Crystal  Symmetry  System  Theory  Remark  Quadrupole coupling eQVzz/h of ¹¹B [MHz]  Net spin on the atom (in its Voronoi cell) [electrons]
h-BN  P63/mmc  C on B's site next to a vacancy of N, at the measured lattice, charge -1, spin 1/2, about C1 symmetry, nucleus: B with 2 N at 1.41 to 1.45 Å and 1 C at 1.55 Å, 1.55 Å from the atom with the most spin  r2SCAN on HSE06 geometries  this charge is never the stable one  4.03  0.063